crystal & symmetry & system & functional & remark & result \\
\hline
polar o-phase (Pca21) ZrO2 (111) film with 3 layers of metal ions and vacuum on both sides & - & polar axis c, with 1 × (OH⁻ added on the positive face and H⁺ added on the negative face) per 46 Å² cell & one-shot HSE06 on r²SCAN+rVV10 orbitals and geometries & not checked against measurements; sensitive to the arrangement of H & Δ(E_vac − E_VBM) relative to the bare film (bulk VBM, mean of the two faces) -0.56 eV \\
zinc blende gallium(III) phosphide & F-43m, cubic & H interstitial, charge 0, spin 1/2, about C3v symmetry, nucleus: Ga with 4 P at 2.35 to 2.38 Å and 1 H at 2.53 Å, 3.9 Å from the atom with the most spin, mean of 3 alike & DD-PBE0 on HSE06 geometries & this charge is never the stable one & integrated spin magnetization in the atom's Voronoi volume 0.031 electrons \\